DFT results

Q: What does DFT-r2SCAN give for Ca₂ZnGa₆ (#12)?
A: The mean atoms-in-molecules (AIM) basin volume for Ca is 14.4 Å³, the mean atoms-in-molecules (AIM) basin volume for Zn is 18.2 Å³ and the mean atoms-in-molecules (AIM) basin volume for Ga is 21.6 Å³.

Q: What does DFT-r2SCAN give for ScAu₂Zn₂ (#139)?
A: The mean atoms-in-molecules (AIM) basin volume for Sc is 11.5 Å³, the mean atoms-in-molecules (AIM) basin volume for Au is 25.1 Å³ and the mean atoms-in-molecules (AIM) basin volume for Zn is 13.5 Å³.

Q: What does DFT-r2SCAN give for YRuSi₂ (#11)?
A: The mean atoms-in-molecules (AIM) basin volume for Y is 15.6 Å³, the mean atoms-in-molecules (AIM) basin volume for Ru is 20.8 Å³ and the mean atoms-in-molecules (AIM) basin volume for Si is 17.1 Å³.

Q: What does DFT-r2SCAN give for BaMgCu₂ (#194)?
A: The mean atoms-in-molecules (AIM) basin volume for Ba is 32.5 Å³, the mean atoms-in-molecules (AIM) basin volume for Mg is 10.4 Å³ and the mean atoms-in-molecules (AIM) basin volume for Cu is 28.4 Å³.

Q: What does DFT-r2SCAN give for Pd3Ag5Au2 (P-1)?
A: The mean atoms-in-molecules (AIM) basin volume for Pd is 16.4 Å³, the mean atoms-in-molecules (AIM) basin volume for Ag is 15.8 Å³ and the mean atoms-in-molecules (AIM) basin volume for Au is 18.5 Å³.

Task: estimate the r2SCAN+rVV10 result for RbNaZrBr₆ (#163).
Answer: mean atoms-in-molecules (AIM) basin volume for Rb 29.5 Å³, mean atoms-in-molecules (AIM) basin volume for Na 9.5 Å³, mean atoms-in-molecules (AIM) basin volume for Zr 12.7 Å³ and mean atoms-in-molecules (AIM) basin volume for Br 43.0 Å³

Task: estimate the r2SCAN+U+rVV10 result for K₃AgMn₂Cl₈ (#164).
Answer: mean atoms-in-molecules (AIM) basin volume for K 23.7 Å³, mean atoms-in-molecules (AIM) basin volume for Ag 18.4 Å³, mean atoms-in-molecules (AIM) basin volume for Mn 13.8 Å³ and mean atoms-in-molecules (AIM) basin volume for Cl 34.9 Å³

Task: estimate the r2SCAN+U result for Na₃MnCr₂O₆ (#12).
Answer: mean atoms-in-molecules (AIM) basin volume for Na 7.5 Å³, mean atoms-in-molecules (AIM) basin volume for Mn 8.0 Å³, mean atoms-in-molecules (AIM) basin volume for Cr 7.8 Å³ and mean atoms-in-molecules (AIM) basin volume for O 12.9 Å³

Task: estimate the DFT-r2SCAN result for Ni₂SnP (#62).
Answer: mean atoms-in-molecules (AIM) basin volume for Ni 11.7 Å³, mean atoms-in-molecules (AIM) basin volume for Sn 19.8 Å³ and mean atoms-in-molecules (AIM) basin volume for P 14.8 Å³

Task: estimate the r2SCAN+rVV10 result for C₇H₉AuCl₂N (#12).
Answer: mean atoms-in-molecules (AIM) basin volume for N 11.1 Å³, mean atoms-in-molecules (AIM) basin volume for H 6.2 Å³, mean atoms-in-molecules (AIM) basin volume for Au 21.4 Å³, mean atoms-in-molecules (AIM) basin volume for C 9.9 Å³ and mean atoms-in-molecules (AIM) basin volume for Cl 30.1 Å³

Q: What does r2SCAN+rVV10 give for C₈H₄N₁₆O₂ (#14)?
A: The mean atoms-in-molecules (AIM) basin volume for C is 6.7 Å³, the mean atoms-in-molecules (AIM) basin volume for H is 3.7 Å³, the mean atoms-in-molecules (AIM) basin volume for O is 12.4 Å³ and the mean atoms-in-molecules (AIM) basin volume for N is 14.2 Å³.

Task: estimate the r2SCAN+rVV10 result for PaHf₂Se₆ (#12).
Answer: mean atoms-in-molecules (AIM) basin volume for Pa 20.6 Å³, mean atoms-in-molecules (AIM) basin volume for Hf 13.3 Å³ and mean atoms-in-molecules (AIM) basin volume for Se 33.0 Å³

Q: What does DFT-r2SCAN give for La₈Co₃Pt₂ (#12)?
A: The mean atoms-in-molecules (AIM) basin volume for La is 29.2 Å³, the mean atoms-in-molecules (AIM) basin volume for Co is 24.9 Å³ and the mean atoms-in-molecules (AIM) basin volume for Pt is 41.3 Å³.

Task: estimate the DFT-r2SCAN result for Li₂BaSrAsP (#156).
Answer: mean atoms-in-molecules (AIM) basin volume for Li 4.0 Å³, mean atoms-in-molecules (AIM) basin volume for Ba 29.2 Å³, mean atoms-in-molecules (AIM) basin volume for Sr 20.3 Å³, mean atoms-in-molecules (AIM) basin volume for As 46.3 Å³ and mean atoms-in-molecules (AIM) basin volume for P 44.3 Å³

Task: estimate the DFT-r2SCAN result for LaPd3Au9 (C2/m).
Answer: mean atoms-in-molecules (AIM) basin volume for La 20.7 Å³, mean atoms-in-molecules (AIM) basin volume for Pd 15.6 Å³ and mean atoms-in-molecules (AIM) basin volume for Au 19.4 Å³

Q: What does r2SCAN+rVV10 give for LiSrTeI (R-3m)?
A: The mean atoms-in-molecules (AIM) basin volume for Li is 4.1 Å³, the mean atoms-in-molecules (AIM) basin volume for Sr is 20.3 Å³, the mean atoms-in-molecules (AIM) basin volume for Te is 57.6 Å³ and the mean atoms-in-molecules (AIM) basin volume for I is 55.5 Å³.

Q: What does DFT-r2SCAN give for Na₃O(OH) (#46)?
A: The mean atoms-in-molecules (AIM) basin volume for Na is 9.5 Å³, the mean atoms-in-molecules (AIM) basin volume for O is 24.6 Å³ and the mean atoms-in-molecules (AIM) basin volume for H is 5.3 Å³.

Task: estimate the DFT-r2SCAN result for AgGa5Sn (P4/mmm).
Answer: mean atoms-in-molecules (AIM) basin volume for Ag 18.6 Å³, mean atoms-in-molecules (AIM) basin volume for Ga 18.8 Å³ and mean atoms-in-molecules (AIM) basin volume for Sn 27.3 Å³

Task: estimate the DFT-r2SCAN result for lanthanum rhodium oxide (#63).
Answer: mean atoms-in-molecules (AIM) basin volume for La 16.3 Å³, mean atoms-in-molecules (AIM) basin volume for Rh 12.0 Å³ and mean atoms-in-molecules (AIM) basin volume for O 11.1 Å³

Task: estimate the r2SCAN+rVV10 result for La₈Bi₅As (#82).
Answer: mean atoms-in-molecules (AIM) basin volume for La 26.3 Å³, mean atoms-in-molecules (AIM) basin volume for Bi 43.3 Å³ and mean atoms-in-molecules (AIM) basin volume for As 35.6 Å³

Task: estimate the DFT-r2SCAN result for CaLa₂Mg₂ (#63).
Answer: mean atoms-in-molecules (AIM) basin volume for Ca 18.4 Å³, mean atoms-in-molecules (AIM) basin volume for La 38.0 Å³ and mean atoms-in-molecules (AIM) basin volume for Mg 35.0 Å³

Q: What does DFT-r2SCAN give for CaScSe₂ (#129)?
A: The mean atoms-in-molecules (AIM) basin volume for Ca is 13.1 Å³, the mean atoms-in-molecules (AIM) basin volume for Sc is 12.4 Å³ and the mean atoms-in-molecules (AIM) basin volume for Se is 33.2 Å³.

Task: estimate the r2SCAN+rVV10 result for GeAs₄Se₇ (#164).
Answer: mean atoms-in-molecules (AIM) basin volume for Ge 16.9 Å³, mean atoms-in-molecules (AIM) basin volume for As 17.7 Å³ and mean atoms-in-molecules (AIM) basin volume for Se 26.7 Å³

Task: estimate the r2SCAN+U result for RaYCuCoO5 (P4/nmm).
Answer: mean atoms-in-molecules (AIM) basin volume for Ra 24.2 Å³, mean atoms-in-molecules (AIM) basin volume for Y 12.0 Å³, mean atoms-in-molecules (AIM) basin volume for Cu 10.3 Å³, mean atoms-in-molecules (AIM) basin volume for Co 8.5 Å³ and mean atoms-in-molecules (AIM) basin volume for O 12.5 Å³

Q: What does DFT-r2SCAN give for In₂HfTeO₈ (#65)?
A: The mean atoms-in-molecules (AIM) basin volume for In is 11.4 Å³, the mean atoms-in-molecules (AIM) basin volume for Hf is 10.3 Å³, the mean atoms-in-molecules (AIM) basin volume for Te is 8.6 Å³ and the mean atoms-in-molecules (AIM) basin volume for O is 13.6 Å³.

Task: estimate the DFT-r2SCAN result for Ti8Co2PdSb4 (I-42m).
Answer: mean atoms-in-molecules (AIM) basin volume for Ti 11.8 Å³, mean atoms-in-molecules (AIM) basin volume for Co 17.6 Å³, mean atoms-in-molecules (AIM) basin volume for Pd 21.3 Å³ and mean atoms-in-molecules (AIM) basin volume for Sb 28.4 Å³

Task: estimate the DFT-r2SCAN result for CaY3Pd4 (P4/mmm).
Answer: mean atoms-in-molecules (AIM) basin volume for Ca 13.3 Å³, mean atoms-in-molecules (AIM) basin volume for Y 15.6 Å³ and mean atoms-in-molecules (AIM) basin volume for Pd 27.8 Å³

Q: What does DFT-r2SCAN give for AuSbAs (P213)?
A: The mean atoms-in-molecules (AIM) basin volume for Au is 22.4 Å³, the mean atoms-in-molecules (AIM) basin volume for Sb is 24.3 Å³ and the mean atoms-in-molecules (AIM) basin volume for As is 21.7 Å³.

Q: What does DFT-r2SCAN give for MgRhPt (#74)?
A: The mean atoms-in-molecules (AIM) basin volume for Mg is 6.1 Å³, the mean atoms-in-molecules (AIM) basin volume for Pt is 23.1 Å³ and the mean atoms-in-molecules (AIM) basin volume for Rh is 20.2 Å³.

Q: What does DFT-r2SCAN give for Sc₃Au₂Hg₃ (#189)?
A: The mean atoms-in-molecules (AIM) basin volume for Sc is 11.4 Å³, the mean atoms-in-molecules (AIM) basin volume for Au is 25.8 Å³ and the mean atoms-in-molecules (AIM) basin volume for Hg is 26.4 Å³.

Q: What does DFT-r2SCAN give for LaPd₇O₁₂ (#204)?
A: The mean atoms-in-molecules (AIM) basin volume for La is 15.8 Å³, the mean atoms-in-molecules (AIM) basin volume for Pd is 12.6 Å³ and the mean atoms-in-molecules (AIM) basin volume for O is 10.0 Å³.

Q: What does DFT-r2SCAN give for Sc₄NiRu₂Zn (#166)?
A: The mean atoms-in-molecules (AIM) basin volume for Sc is 10.6 Å³, the mean atoms-in-molecules (AIM) basin volume for Ni is 19.1 Å³, the mean atoms-in-molecules (AIM) basin volume for Ru is 25.9 Å³ and the mean atoms-in-molecules (AIM) basin volume for Zn is 18.8 Å³.